HgPbP14 [Pnma], C substituting for P, site 4c at 0.09 0.25 0.39, in the growth that favours it most by r2SCAN with HSE06 band edges (remark: further charges may be stable) -> formation energy with the Fermi level at midgap 1.71 eV
(100) La4O4Se3 surface [Amm2], terminated by half a layer of LaOSe, with LaO beneath, from the bulk band edges by HSE06 -> electron affinity (EA) 2.66 eV
(001) Ruddlesden-Popper Sr3Fe2O6 surface, O-terminated, with Sr beneath, from the bulk band edges by HSE06 -> electron affinity (EA) 1.61 eV
Cu2O [Pn-3m], C on O's site by HSE06 -> no-phonon line energy for electron trapping by the defect in charge state 0 1.13 eV, relaxation energy for electron capture in charge state 0 0.12 eV, mean phonon energy ħω for electron capture at q = 0 33 meV, lower-bound Huang-Rhys factor for capture of an electron by the defect with charge 0 3.7, classical energy barrier to non-radiative electron capture by the defect in charge state 0 2.15 eV, peak emission energy E_em for electron capture at charge 0 (if radiative) 1.02 eV
(001) LaPtGa2Al surface [Imm2], terminated by half a layer of La, with Ga beneath and, on the other side, terminated by half a layer of La, with Pt beneath by r2SCAN -> surface energy averaged over both terminations 1.60 J/m², azimuthally averaged mean surface stress (tensile > 0) 0.5 N/m
RhTe6I3 [R-3c], self-localized electron by r2SCAN+rVV10 (remark: no self-trapped carrier was found) -> self-trapping energy E_ST 0.00 eV
natrotantite (Na2Ta4O11), N substituting for O, site 18e at 0.75 0 0.25 by r2SCAN with HSE06 band edges (remark: further charges may be stable) -> (2+/3+) charge transition level above the VBM 1.20 eV, (2+/3+) charge transition level below the CBM 3.82 eV, (1+/2+) charge transition level above the VBM 2.15 eV, (1+/2+) charge transition level below the CBM 2.87 eV, (1-/1+) charge transition level above the VBM 2.16 eV, (1-/1+) charge transition level below the CBM 2.86 eV
(001) Ag2MgSnS4 surface [P-42m], terminated by half a layer of Ag, with 2 S beneath by r2SCAN -> computed surface electronic gap 0.94 eV
alpha-aluminum oxide [R-3c], complex formed by N substituting for O and Y substituting for Al by HSE06 (remark: N_O–Y_Al(+4) may not be converged; the host may rearrange around N_O–Y_Al(+4); N_O(+4) may not be converged) -> binding energy (positive means attraction) for p-type limit, E_F = E_v 0.65 eV
wurtzite ZnO [P63mc], Cu on Zn's site next to In on Zn's site by PBE0 -> binding energy (positive means attraction) for (Cu_Zn-In_Zn)^{•} from Cu_Zn^{×} + In_Zn^{•} 0.09 eV
Ba(OH)Br [Pnma], interstitial Br by r2SCAN with HSE06 band edges -> (0/1+) charge transition level above the VBM 2.03 eV, (0/1+) charge transition level below the CBM 3.72 eV, (1-/0) charge transition level above the VBM 2.26 eV, (1-/0) charge transition level below the CBM 3.49 eV
Li7NbO6 [R3], Nb antisite on the Li site, site 3a at 0 0 0 by HSE06 (remark: The perfect crystal gains by a distortion that a defect or a carrier set off in another calculation, so it is probably unstable at 0 K, and these numbers are for the undistorted form) -> (3+/4+) charge transition level above the VBM 2.37 eV, (3+/4+) charge transition level below the CBM 2.99 eV, (2+/3+) charge transition level above the VBM 3.20 eV, (2+/3+) charge transition level below the CBM 2.17 eV, (1+/2+) charge transition level above the VBM 3.52 eV, (1+/2+) charge transition level below the CBM 1.84 eV
BiScS3 [P2_1/m], H interstitial by HSE06 -> (1-/1+) charge transition level above the VBM 1.58 eV, (1-/1+) charge transition level below the CBM 0.23 eV
thortveitite-type Sc2Ge2O7 [C2/m], Sb on Ge's site by DD-RSH-CAM (remark: The perfect crystal gains by a distortion that a defect or a carrier set off in another calculation, so it is probably unstable at 0 K, and these numbers are for the undistorted form) -> (1-/1+) charge transition level above the VBM 5.46 eV, (1-/1+) charge transition level below the CBM 2.57 eV
BaSrCuGa [R3m] by r2SCAN+rVV10 -> nearest-neighbour Cu–Ga distance 2.54 Å, nearest-neighbour Sr–Cu distance 3.23 Å, nearest-neighbour Ba–Ga distance 3.36 Å
monoclinic hafnia, complex formed by C substituting for O and S substituting for O by r2SCAN (remark: the host may rearrange around C_O–S_O(+8); C_O–S_O(+8) may not be converged; a level of C_O–S_O may be missing) -> metastable (7+/8+) charge transition level above the VBM 0.32 eV
Cd3BeTe4 [P-43m], Cd on Te's site, in the growth that favours it most by r2SCAN+rVV10 with HSE06 band edges -> formation energy with the Fermi level at midgap 2.19 eV
SrTiO3 (STO) [P4mm], Ti self-interstitial by r2SCAN with HSE06 band edges (remark: further charges may be stable; By its imaginary polar vibration the perfect crystal would distort at 0 K, and these numbers are for the undistorted form) -> luminescence band width at 300 K for capture of a hole by the defect with charge +3 0.51 eV
Ti2IrS6 [C2/m] by r2SCAN+rVV10 -> vertical distance between the top and bottom atoms of a layer 3.02 Å, centre-to-centre layer separation in the crystal 5.96 Å, minimum interatomic separation between neighbouring layers 3.56 Å
UCu2Ge2 [I4/mmm], (101) surface, ending in U over Cu by r2SCAN -> workfunction 2.44 eV
monoclinic Ga2S3 [Cc], Ga on S's site, site 4a at 0.2 0.09 0.63, in the growth that favours it most by r2SCAN with HSE06 band edges (remark: further charges may be stable) -> formation energy with the Fermi level at midgap 1.96 eV
(001) SbAsTe3 surface [C2/m], As-terminated, with Te beneath, from the bulk band edges by r2SCAN+rVV10 -> electron affinity (EA) 4.43 eV
(10-10) U2N2Se surface [P-3m1], terminated by half a layer of UN, with half a layer of UN and Se beneath by r2SCAN -> sphere-integrated magnetisation of the outermost uranium atoms 1.57 μ_B
ilmenite TiSnO3, Sn vacancy by HSE06 -> (1-/0) charge transition level above the VBM 0.01 eV, (1-/0) charge transition level below the CBM 1.88 eV, (2-/1-) charge transition level above the VBM 0.06 eV, (2-/1-) charge transition level below the CBM 1.83 eV